Computed values

Crystal & Symmetry & Case & Method & Remark & Result \\
\hline
tantalum diarsenide & #12 & uniaxially strained by -1.5% along [010] & PBEsol & - & strain energy 2.614 meV/atom; uniaxial stress σ (positive in tension) -3.129 GPa \\
Hf2Zr4RuSn2 & Amm2 & - & r2SCAN & - & bulk modulus B 119 GPa \\
Ag2HgGeO4 & Aem2 & - & MACE-MPA-0 (machine-learned potential) & - & volume 16.1 Å³/atom \\
ordered Cd$_{0.5}$Hg$_{0.5}$Se & #160 & - & PET-OMat-S+D3(BJ) (machine-learned potential) & - & bulk modulus B 48 GPa \\
PdBi2F12 & P-1 & - & MS-PBEl & doubtful: it includes the strain energy of another functional's geometry & ΔE$_{f}$ -1.53 eV atom⁻¹ \\
GaRhZn$_{2}$ & #11 & -1% (001) biaxial strain & r2SCAN & - & unit-cell parameter a 5.145 Å; lattice parameter b 4.092 Å; lattice constant c 5.341 Å; theoretical density 9.085 g/cm3; mean nearest-neighbor separation 2.488 Å; minimum first-shell coordination distance d$_{min}$ of Zn 2.411 Å \\
AuPSe$_{2}$ & #6 & at the lattice parameters of AuPS$_{2}$ & rev-vdW-DF2 & - & DOS near E$_{F}$ (about ±0.2 eV) 0.340 states/eV per atom; ⟨v$_{F}$⟩ 3.989 10⁵ m/s \\
BrF$_{6}$Na & #166 & - & PBEsol & - & volume 13.8 Å³/atom \\